cubic NdS (100)/tetragonal Ba₃TiS₅ (001)
functional: r2SCAN+rVV10 with HSE06 band edges
remark: this method failed a lab check: a barrier's change between two metals on one substrate; 4f levels left out
n-type barrier height: 0.30 eV
p-type barrier height: 1.90 eV

cubic AuZn (100) on monoclinic HfZrO₄ (001) [ferroelectric hafnia (100)]
functional: r2SCAN+rVV10
remark: this method failed a lab check: work of separation
W_sep: 1.17 J/m²

hexagonal Os (0001) on tetragonal MnIr (101)
functional: r2SCAN+rVV10
W_sep: 5.90 J/m²
minimum interfacial distance: 2.66 angstrom
contact potential difference (CPD): 0.53 eV

Nb on AlN (0001)
functional: DFT (r2SCAN)
interface energy: 1.92 J/m²

P-3m1 MgO2H2(0001) on Fm-3m MnSe(100)
functional: r2SCAN+rVV10 with HSE06 band edges
valence band offset (MgO₂H₂ relative to MnSe): -0.97 eV
conduction band offset (MgO₂H₂ relative to MnSe): 3.37 eV

tetragonal Ga₂AsP (100) [zincblende (110)]/cubic LaAlO₃ (110) heterojunction
functional: r2SCAN+rVV10 with HSE06 band edges
valence band offset (Ga₂AsP relative to LaAlO₃): 3.73 eV
conduction band offset (Ga₂AsP relative to LaAlO₃): 0.63 eV

R-3m Bi2Te3(0001) on F-43m BeSe(110)
functional: r2SCAN+rVV10
W_sep: 0.23 J/m²
minimum interfacial distance: 3.74 angstrom
interface dipole potential: -0.06 eV

C2/m CuAl(001) on I-42d MgSiAs2(001)
functional: r2SCAN+rVV10
minimum interfacial distance: 2.31 angstrom
interface dipole potential: -0.25 eV

film of Ir₃In on HfO₂
functional: DFT (r2SCAN)
remark: a learned potential made the glass
work function of the separated electrode: 4.477 eV
rigid work of separation: 1.238 J/m²

Pb3Bi on amorphous ZrO2
functional: r2SCAN with HSE06 band edges
remark: a learned potential made the glass; doubtful
p-type barrier height: 3.732 eV

cubic SrSe (100) on hexagonal BaAl₂O₄ (0001)
functional: r2SCAN+rVV10
W_sep: 1.31 J/m²
minimum interfacial distance: 2.44 angstrom
interface dipole potential: 0.10 eV

rhombohedral Sb (0001) on cubic GeTe (111)
functional: r2SCAN+rVV10
remark: this method failed a lab check: work of separation
W_sep: 0.58 J/m²

LaIr₅ on Si (001)
functional: DFT (r2SCAN)
interface energy: -1.35 J/m²

amorphous Al0.6Ta0.4O1.63N0.18 on monolayer MoTe2
functional: DFT (r2SCAN)
remark: a learned potential made the glass; this method failed its lab check
density ρ of the insulating film: 5.256 g/cc
optical dielectric constant of the insulator: 3.451

I-42d CuAlTe2(110) on P-4m2 AlInAs2(100) [zincblende (110)], fit 3
functional: r2SCAN+rVV10 with dielectric-dependent hybrid r2SCAN band edges
remark: this method missed its lab check
valence band offset (CuAlTe₂ relative to AlInAs₂): 0.18 eV
conduction band offset (CuAlTe₂ relative to AlInAs₂): 0.83 eV

SnSe (111) [Cmcm]/cubic ScPtSb (110) heterojunction
functional: r2SCAN+rVV10 with HSE06 band edges
valence band offset (SnSe relative to ScPtSb): -0.55 eV
conduction band offset (SnSe relative to ScPtSb): -0.84 eV

film of Tl on HfSiO₄
functional: r2SCAN with HSE06 band edges
remark: a learned potential made the glass; doubtful
p-type barrier height: 4.933 eV

orthorhombic Na₂S₅ (110)/cubic ZnRh₂O₄ (110) heterojunction
functional: r2SCAN+rVV10 with HSE06 band edges
valence band offset (Na₂S₅ relative to ZnRh₂O₄): 0.15 eV
conduction band offset (Na₂S₅ relative to ZnRh₂O₄): 0.00 eV

cubic SrO (100) on tetragonal CuGaS₂ (110)
functional: r2SCAN+rVV10
W_sep: 0.80 J/m²
minimum interfacial distance: 1.90 angstrom
interface dipole potential: -3.14 eV

tetragonal Si₃Ge (112) [diamond structure (110)]/cubic CsBr (110) heterojunction
functional: r2SCAN+rVV10 with HSE06 band edges
valence band offset (Si₃Ge relative to CsBr): 3.22 eV
conduction band offset (Si₃Ge relative to CsBr): -1.52 eV

crystalline Mo3WN4 on amorphous HfO2
functional: r2SCAN with HSE06 band edges
remark: a learned potential made the glass; doubtful
p-type barrier height: 3.68 eV

HfSn on CdTe (110)
functional: DFT (r2SCAN)
interface energy: 0.51 J/m²

tetragonal NbRu (101) on trigonal HfS₂ (0001)
functional: r2SCAN+rVV10
remark: this method failed a lab check: work of separation
W_sep: 1.66 J/m²

trigonal ZrS₂ (0001) on tetragonal PtS (110)
functional: r2SCAN+rVV10
W_sep: 0.52 J/m²
minimum interfacial distance: 2.40 angstrom
interface dipole potential: -0.50 eV

1L-SnSe supported on Mo (100)
functional: r2SCAN+rVV10 with HSE06 band edges
remark: the sheet didn't stay whole; this method failed a lab check: a barrier's change between two contacts, against spectra
n-type barrier height: 0.554 eV
p-type barrier height: 0.991 eV

rhombohedral Ca₂PI (0001) on hexagonal InN (0001)A
functional: r2SCAN+rVV10
W_sep: 0.65 J/m²
minimum interfacial distance: 2.44 angstrom

film of Mo₃Zr on ZrO₂
functional: DFT (r2SCAN)
remark: a learned potential made the glass; this method failed a lab check: effective work function on HfO₂
effective work function of the metal on the dielectric: 3.795 eV

junction between SrSnₓTi₁₋ₓO₃ (x = 0.5) and SrₓPb₁₋ₓZrO₃ (x = 0.5), strained to PrScO₃ (001)
functional: a dielectric-dependent hybrid with spin–orbit coupling
remark: this method failed a lab check: barrier for electrons
conduction band offset (Sr₀.₅Pb₀.₅ZrO₃ relative to SrSn₀.₅Ti₀.₅O₃): 0.271 eV

junction between PbHfO₃ and PbSnO₃, strained to PbHfO₃ (001)
functional: a dielectric-dependent hybrid with spin–orbit coupling
valence band offset (PbHfO₃ relative to PbSnO₃): 0.337 eV
calculated band gap of PbHfO₃: 3.484 eV
calculated band gap of PbSnO₃: 3.027 eV

tetragonal Zr₂Ni (110)/monoclinic Ga₄GeO₈ (201̄)
functional: r2SCAN+rVV10 with HSE06 band edges
remark: this method failed a lab check: a barrier's change between two metals on one substrate
n-type barrier height: 0.49 eV
p-type barrier height: 3.76 eV

tetragonal SnO (001)/cubic MgSc₂S₄ (100) heterojunction
functional: r2SCAN+rVV10 with HSE06 band edges
valence band offset (SnO relative to MgSc₂S₄): 2.31 eV
conduction band offset (SnO relative to MgSc₂S₄): -0.05 eV

cubic ZnSe (100)/tetragonal ZrO₂ (001) heterojunction
functional: r2SCAN+rVV10 with HSE06 band edges
valence band offset (ZnSe relative to ZrO₂): 3.76 eV
conduction band offset (ZnSe relative to ZrO₂): 0.41 eV